DFT results

compound, case, method, remark, shortest Si–Ni bond [Å], maximum bond distance r_max(Si–Ni) [Å], bond length d(Si-Si) [Å], d(Si–Cl_ads) [Å]
clean NiSi(010) slab (Miller indices referred to the Pnma cell with b shortest), "surface Si atom (bonded to 4 Ni and Si, and to Cl of the adsorbate; 0.1 Å above the adsorbate-free surface's top heavy atom) beside reacted WOCl4 (split into Cl3OW (on Ni and Si) and Cl (on Si)), coverage 0.89 × 10¹⁴ cm⁻²", r²SCAN+rVV10, "the thin slab distorts; the surface is metastable, as it has a lower form; other products may be lower", 2.26, 2.43, 2.54, 2.09